* trigonal Na2ZrAs2 in P-3m1, no. 164: DFT (r2SCAN) magnetic moment 0.0 μB/atom
* rhombohedral RuOsIr2 in R3m, no. 160: DFT (r2SCAN) volume 14 Å³/atom
* MOF-74(Cd) with 3 out of 6 Cd atoms replaced by Ni and H on the aromatic rings: our DFT code (rVV10) binding of PH3 88.3 kJ/mol, binding of CO2 42.4 kJ/mol, largest sphere that fits 11.6 Å, largest sphere that passes 11 Å
* GaZrSe in I4/mmm: r²SCAN+rVV10 density 6.98 g/cm³, energy above competing phases 36 meV/atom, cohesive energy 5.00 eV/atom, states at Fermi level 0.39 per eV per atom
* Mg2C in Fm-3m: r²SCAN+rVV10 volume 13 Å³/atom
* crystalline AgZn (B2) at Zn-richness level 0.8: DFT-PBE mean work function 4.32 eV, spread of the work function 153 meV, mean surface stress 1.36 N/m
* Be2ZrTe4 in R-3m: r²SCAN+rVV10 density 5.62 g/cm³, energy above competing phases 112 meV/atom, cohesive energy 4.00 eV/atom, states at Fermi level 0.21 per eV per atom
* orthorhombic Ca3GeO5 in Pmn21, no. 31: DFT (r2SCAN) volume 14 Å³/atom
* thenardite-type Ag2SO4: DFT (r2SCAN) formation energy -1.0 eV/atom [measured: formation enthalpy = -715 kJ/mol (orthorhombic, 298 K)]
* orthorhombic AuZr3N2 in Cmcm, no. 63: DFT (r2SCAN) density 9.38 g/cm³, cohesive energy 6.52 eV/atom, states at Fermi level 0.437 per eV per atom
* rhombohedral CaBiO2Cl in R-3m, no. 166: r²SCAN+rVV10 exfoliation energy 16.0 meV/Å²
* orthorhombic ZrPtGa in Pnma, no. 62, hydrogen interstitial defect: DFT (r2SCAN) binding energy of one added H atom 0.08 eV, volume that one added H atom takes up 1.9 Å³, change of the cell's net moment with one H atom added 0.00 μB
* tetragonal BaRu2Sb2 in I4/mmm, no. 139, spin polarisation off: DFT (r2SCAN) formation energy -0.5 eV/atom
* Cu/Pd(100) grown at 300 K with a flux of 0.01 ML s⁻¹: VASP (PBE) terrace barrier 0.666 eV, descent barrier 0.515 eV, log10 of the islands per cm² 13.17, seed left bare at 1 ML 4.34 %, atoms swapped into the seed 0.0 %
* orthorhombic Rb2O2 in Immm, no. 71: DFT (r2SCAN) calculated least direct gap 2.35 eV
* CrB-type ThIr, (111) slab: DFT-PBE work function 3.4 eV